Simulation summary

| Compound | Symmetry | System | Method | Remark | e²qQ/h (⁹¹Zr) [MHz] | Site spin magnetisation (Voronoi-cell integration) [electrons] |
|---|---|---|---|---|---|---|
| m-zirconium dioxide | - | Zn at the Zr position (Zn_Zr), charge -1, spin 1/2, about C1 symmetry, nucleus: Zr with 7 O at 2.06 to 2.28 Å, 2.13 Å from the atom with the most spin | DD-PBE0 on HSE06 geometries | this charge is never the stable one | 20.1 | -0.009 |
| ordered Hf0.5Zr0.5O2 | Pc | Sr at the Hf position complexed with W at the Hf position (Sr_Hf–W_Hf), polar orthorhombic phase, Hf and Zr in alternate (001) planes, charge +1, spin 1/2, about C1 symmetry, nucleus: Zr with 7 O at 2.02 to 2.33 Å, 2.1 Å from the atom with the most spin | PBEsol on HSE06 geometries | this charge is never the stable one | -17.7 | -0.009 |